Calculated properties

ordered SnSe0.6Te0.4 (R-3m) (in the Ge5Se3Te2 lattice) was studied in r2SCAN meta-GGA, where its average nearest-neighbor distance ⟨dNN⟩ equals 2.854 Å and its average distance from the Sn site to its 6 nearest neighbors equals 2.881 Å. Zr2IrNiGe4 (Pm) (+3% uniaxial strain along [001], other dimensions held) was studied in r2SCAN meta-GGA, where its average nearest-neighbor distance ⟨dNN⟩ equals 2.529 Å, its shortest bond length from Ni to its first coordination sphere equals 2.436 Å and its distance from Ni to its farthest first-shell neighbor equals 2.483 Å. NiHg8 (I4/mmm) (on the lattice of NiAu8) was studied in DFT (PBEsol), where its average nearest-neighbor distance ⟨dNN⟩ equals 2.779 Å and its average distance from the Hg site to its 12 nearest neighbors equals 2.853 Å. Within HSE06 hybrid DFT, Ruddlesden–Popper Hf2Ba3S7 (I4/mmm) (shear strain of +1.2% between the [110] and [001] directions) is found to have an average nearest-neighbor distance ⟨dNN⟩ of 2.673 Å, a shortest bond length from Ba to its first coordination sphere of 3.106 Å and a distance from Ba to its farthest first-shell neighbor of 3.536 Å. ordered Hf0.75Ti0.25SSe (P-3m1) (+1.5% biaxial strain in (0001), no Poisson relaxation) was studied in r2SCAN+D3(BJ), where its average nearest-neighbor distance ⟨dNN⟩ equals 2.584 Å, its shortest bond length from Se to its first coordination sphere equals 2.582 Å and its distance from Se to its farthest first-shell neighbor equals 2.651 Å. ordered FeCu2Se0.5S1.5 (Cm) (in the Fe2Pd4SeS3 lattice) was studied in r2SCAN meta-GGA, where its average nearest-neighbor distance ⟨dNN⟩ equals 2.277 Å and its average distance from the Cu site to its 10 nearest neighbors equals 2.715 Å. CsPdBr3 (P63/mmc) (on the lattice of CsNiBr3) was studied in r2SCAN meta-GGA, where its average nearest-neighbor distance ⟨dNN⟩ equals 2.888 Å and its average distance from the Pd site to its 6 nearest neighbors equals 2.663 Å. Within r2SCAN meta-GGA, HfCa2O4 (I4/mmm) is found to have an average nearest-neighbor distance ⟨dNN⟩ of 2.081 Å, a lattice parameter a of 4.053 Å, a c lattice constant of 12.05 Å and an average distance from the Hf site to its 6 nearest neighbors of 2.042 Å.